Calculated properties

With PET-MAD-S 1.6 (machine-learned potential), we obtain for tetragonal AsW [No. 109] a min. optical phonon freq. at Γ (imag. as negative) of 86.54 cm⁻¹.

With DFT (PBEsol), we obtain for HfZrN2 [P4/mmm] (+2% uniaxial strain along [100], other dimensions held) a min. optical phonon freq. at Γ (imag. as negative) of 172.7 cm⁻¹.

Calculations on PdSeS [P21/c] (+1% uniaxial strain along [001], other dimensions held) with rVV10 yield a min. optical phonon freq. at Γ (imag. as negative) of 28.15 cm⁻¹.

Calculations on B2 RuSc [No. 221] (+1% (111) biaxial strain) with DFT-LDA yield a min. optical phonon freq. at Γ (imag. as negative) of 221.0 cm⁻¹.

With MACE-MPA-0 (machine-learned potential), we obtain for orthorhombic BaO$_{6}$PbZr$_{2}$ [No. 38] a min. optical phonon freq. at Γ (imag. as negative) of -37.11 cm⁻¹.

With PET-OMat-S (machine-learned potential), we obtain for rhombohedral CdPbTe$_{2}$ [No. 160] a min. optical phonon freq. at Γ (imag. as negative) of 17.20 cm⁻¹.

With DFT (PBEsol), we obtain for HgAs2O6 [P-31m] (+2.25% biaxial strain in the (0001) plane, other dimensions held) a min. optical phonon freq. at Γ (imag. as negative) of 85.90 cm⁻¹.

Calculations on delafossite AgAlO$_{2}$ [No. 166] with DFT (PBE) yield a min. optical phonon freq. at Γ (imag. as negative) of 98.02 cm⁻¹, a mean high-frequency relative permittivity of 5.801, a directionally averaged long-wavelength refractive index of 2.409 and an optical anisotropy Δn (n$_{e}$ − n$_{o}$) of -0.088.

With DFT (PBE), we obtain for cubic AgCs$_{2}$I$_{6}$In [No. 225] a min. optical phonon freq. at Γ (imag. as negative) of -32.90 cm⁻¹.

Calculations on orthorhombic N$_{2}$WZr [No. 44] with PET-OMat-S (machine-learned potential) yield a min. optical phonon freq. at Γ (imag. as negative) of 212.6 cm⁻¹.

Calculations on trigonal PdPt$_{2}$ [No. 164] (lattice fixed to that of PdNi$_{2}$) with EAM (force field) yield a min. optical phonon freq. at Γ (imag. as negative) of 73.48 cm⁻¹.

Calculations on wurtzite AlP with LAK yield a min. optical phonon freq. at Γ (imag. as negative) of 130.3 cm⁻¹.

With vdW-DF-C09, we obtain for MgGeN2 [R-3m] (+1% biaxial strain in the (0001) plane) a min. optical phonon freq. at Γ (imag. as negative) of 216.0 cm⁻¹.

With MACE-MPA-0 (machine-learned potential), we obtain for orthorhombic AgPdTi$_{2}$ [No. 25] a min. optical phonon freq. at Γ (imag. as negative) of 57.78 cm⁻¹.

Calculations on trigonal ordered HgS$_{0.5}$Se$_{0.5}$ [No. 156] with PET-OMat-S (machine-learned potential) yield a min. optical phonon freq. at Γ (imag. as negative) of 16.81 cm⁻¹.

Calculations on orthorhombic ordered AlP$_{0.8}$As$_{0.2}$ [No. 44] (under uniaxial strain of -3% in the [100] direction, other dimensions fixed) with DFT (PBEsol) yield a min. optical phonon freq. at Γ (imag. as negative) of 82.17 cm⁻¹.

Calculations on tetragonal ordered In$_{0.5}$Ga$_{0.5}$N [No. 115] (under uniaxial strain of +4.5% in the [001] direction, other dimensions fixed) with GFN1-xTB (tight binding) yield a min. optical phonon freq. at Γ (imag. as negative) of 104.7 cm⁻¹.

With DFT-LDA, we obtain for tetragonal BiH$_{5}$Li$_{2}$ [No. 87] (remark: doubtful: the cell's symmetry or starting geometry may have kept it from a lower structure) a min. optical phonon freq. at Γ (imag. as negative) of -2095 cm⁻¹.

With DFT (PBE), we obtain for Al2PAs [R3m] a min. optical phonon freq. at Γ (imag. as negative) of 90.36 cm⁻¹, a mean high-frequency relative permittivity of 8.788, a directionally averaged long-wavelength refractive index of 2.964 and an optical anisotropy Δn (n$_{e}$ − n$_{o}$) of 0.000.

Calculations on rhombohedral GaInO$_{4}$Zn [No. 160] (lattice fixed to that of GaCdInO$_{4}$) with SevenNet-0 (machine-learned potential) yield a min. optical phonon freq. at Γ (imag. as negative) of 81.92 cm⁻¹.

When Ba0.5Sr0.5TiO3 (alloy, Pm-3m) is measured, the electronic permittivity is 5.72 (298 K, square of refractive index, film deposited at 40% OMR, refractive index squared) and the refractive index is 1.97 (film, at 800 nm). With DFT (PBEsol), we obtain for orthorhombic BaO$_{6}$SrTi$_{2}$ [No. 38] a min. optical phonon freq. at Γ (imag. as negative) of -50.89 cm⁻¹, a mean high-frequency relative permittivity of 6.172 and a directionally averaged long-wavelength refractive index of 2.484.

Calculations on rhombohedral CuS$_{2}$Sb [No. 166] with PET-OMAD-S (machine-learned potential) yield a min. optical phonon freq. at Γ (imag. as negative) of 51.37 cm⁻¹.

Calculations on Rb2MgC2O6 [R-3m] with MACE-MPA-0 (machine-learned potential) yield a min. optical phonon freq. at Γ (imag. as negative) of 74.35 cm⁻¹.

Calculations on monoclinic ordered Ga$_{0.25}$Al$_{0.75}$N [No. 6] (+2.25% (001) biaxial strain, out-of-plane dimension fixed) with DFT (PBEsol) yield a min. optical phonon freq. at Γ (imag. as negative) of 175.8 cm⁻¹, a mean high-frequency relative permittivity of 4.968 and a directionally averaged long-wavelength refractive index of 2.229.

Calculations on a sheet of PtO2 (+1.6% biaxial strain in its plane) with DFT-LDA yield a min. optical phonon freq. at Γ (imag. as negative) of 494.4 cm⁻¹.

Calculations on HfW3S4O4 [Cmmm] with MACE-MPA-0 (machine-learned potential) (remark: doubtful: it relaxed to a cell whose proportions differ from the given one's by over 8%) yield a min. optical phonon freq. at Γ (imag. as negative) of 44.26 cm⁻¹.

With AM05, we obtain for cubic O$_{4}$SiZr [No. 216] a min. optical phonon freq. at Γ (imag. as negative) of 53.12 cm⁻¹.

Calculations on ZrGeN2 [R-3m] with MACE-MPA-0 (machine-learned potential) yield a min. optical phonon freq. at Γ (imag. as negative) of -258.4 cm⁻¹.

Experiment gives TiO2 (phase not stated) a refractive index of 2.9 (at 488 nm, 298 K). Experiment gives TiO2 (rutile, P42/mnm) an electronic permittivity of 7.37 (weighted mean over directions) and a size of the birefringence of 0.287 (visible). Calculations on TiO2 [Fd-3m] with DFT (PBEsol) yield a min. optical phonon freq. at Γ (imag. as negative) of 33.68 cm⁻¹, a mean high-frequency relative permittivity of 3.207, a directionally averaged long-wavelength refractive index of 1.791 and an optical anisotropy Δn (n$_{e}$ − n$_{o}$) of 0.000.

With PET-MAD-S 1.6 (machine-learned potential), we obtain for trigonal ordered Ga$_{0.5}$In$_{0.5}$Sb [No. 156] a min. optical phonon freq. at Γ (imag. as negative) of 40.79 cm⁻¹.

With DFT (PBEsol), we obtain for tetragonal CdMg$_{2}$O$_{4}$Zn [No. 99] a min. optical phonon freq. at Γ (imag. as negative) of 92.42 cm⁻¹ and a mean high-frequency relative permittivity of 4.553.

With MACE-MPA-0+D3(BJ) (machine-learned potential), we obtain for hexagonal ordered Sn$_{0.5}$Si$_{0.5}$O$_{2}$ [No. 186] a min. optical phonon freq. at Γ (imag. as negative) of -140.8 cm⁻¹.